| crystal | symmetry | system | method | remark | result | experimental value |
|---|---|---|---|---|---|---|
| rhombohedral Mg6Ga2As2Se5 | R-3m | neutral vacancy on the Se sublattice | r2SCAN+rVV10 | - | change of the net moment by a vacancy 0.00 μB | - |
| orthorhombic Ti2CoPd5 | Pmmm | (1 1 2) slab | r2SCAN | - | surface energy 1.8 J/m² | - |
| monoclinic SbSeBr | P2_1/m | (1 0 -1) slab | r2SCAN+D4 | perhaps lowered by a distortion | surface energy 0.1 J/m² | - |
| Rb2ZnSiH6 | P63mc | (10-10) surface | r2SCAN | perhaps lowered by a distortion | surface energy 0.1 J/m² | - |
| rhombohedral NiAg4O | R3m | - | r2SCAN | - | density 9.30 g/cm³; energy above competing phases 168 meV/atom; cohesive energy 3.38 eV/atom; states at Fermi level 0.28 per eV per atom | - |
| LiCaCuSi | Pmmn | (010) surface | r2SCAN | - | work function 1.9 eV | - |
| monoclinic Na2Sr4(O2)5 | C2/m | - | r2SCAN | - | density 3.73 g/cm³; energy above competing phases 62 meV/atom; cohesive energy 4.17 eV/atom | - |
| AgBe2GaTe4 | I-4 | - | HSE06+D3 | - | volume 25 Å³ per atom | - |
| tetragonal BaBe2As2 | I4/mcm | (1 1 2) slab | r2SCAN+rVV10 | - | ionization energy 4.1 eV | - |
| hexagonal NdCuGe | P6_3/mmc | - | r2SCAN | - | Young's modulus 132 GPa | - |
| monoclinic Al2Ge2O7 | C2/c | (1 1 0) slab | r2SCAN | - | surface energy 1.3 J/m² | - |
| rhombohedral Pb3ZnTi4O12 | R3 | (01-12) slab | r2SCAN | - | surface energy 0.9 J/m² | - |
| rhombohedral Y2Bi12HfOsO24 | R-3 | - | HSE06 | - | calculated band gap 1.7 eV | - |
| tetragonal Nb6O | P4_2/mnm | (1 1 1) slab | r2SCAN | - | surface energy 2.2 J/m² | - |
| hexagonal In | P-6m2 | - | r2SCAN+rVV10 | with most of the surface rearranged | mean surface energy of the equilibrium shape 0.34 J/m²; share of the equilibrium shape on its main form of face 42 %; flatness of the equilibrium shape 1.69; elongation of the equilibrium shape 1; sphericity of the equilibrium shape 0.87; formation energy of a 5 nm particle 0.125 eV per atom | In (I4/mmm): mean surface energy 0.6 J/m² |
| rhombohedral ScGa(BO3)2 | R-3 | neutral vacancy on the O sublattice, O-rich | r2SCAN | - | formation energy 6.5 eV | - |
| tetragonal SrIr4Zn8 | I4/mmm | - | r2SCAN | - | formation energy -0.3 eV per atom | - |
| orthorhombic Ta3Ni4Be2Si2 | Immm | - | r2SCAN | - | shear modulus 126 GPa; Young's modulus 318 GPa | - |
| tetragonal TlBaBiTeO6 | P4/nmm | - | r2SCAN+rVV10 | - | formation energy -1.7 eV per atom | - |
| Zr2N2Te | C2/c | - | r2SCAN+rVV10 | - | formation energy -1.7 eV per atom | - |
| monoclinic K6Bi2O | C2/c | (1 1 1) slab | r2SCAN | - | adsorption energy of whole H2 in r2SCAN -0.07 eV | - |
| NaNbS6 | Cc | - | the study of doping limits (r2SCAN+rVV10, against HSE06's band edges) | - | n-type doping limit below the conduction-band bottom 0.76 eV | - |
| tetragonal Cs2AgYBr4Cl2 | I4/mmm | (2 1 3) slab | r2SCAN+rVV10 | perhaps lowered by a distortion | surface energy 0.3 J/m² | - |
| monoclinic CsTiTa2W8Si22N44 | Pm | - | r2SCAN | - | density 5.14 g/cm³; cohesive energy 6.25 eV/atom; states at Fermi level 0.071 per eV per atom | - |
| Zn2InTaN4 | I-42m | - | r2SCAN+rVV10 | - | magnetic moment 0.0 μB per atom | - |
| CaO2 | C2/c | - | HSE06 | - | calculated band gap 5.5 eV | - |
| monoclinic Ca2Gd3Bi3TeO13 | C2/m | - | r2SCAN, with faces that a learned potential relaxed and DFT didn't | - | formation energy of a 5 nm particle, from slabs that a learned potential relaxed and DFT didn't -2.378 eV per atom | - |
| monoclinic AsSe2 | C2 | - | r2SCAN+rVV10 | - | bulk modulus 19 GPa | - |
| Ti3VRe2O | Fd-3m | - | r2SCAN | - | formation energy -1.0 eV per atom | - |
| rhombohedral Zr8OsW15O64 | R3 | - | r2SCAN | the magnetic order is undecided | magnetic moment 0.0 μB per atom | - |
| tetragonal FeRuIrGe | P4/nmm | (0 0 1) slab | r2SCAN | - | work function 4.8 eV | - |
| orthorhombic NiMo17S36 | Amm2 | without spin polarization | HSE06+D3 | - | formation energy -0.9 eV per atom | - |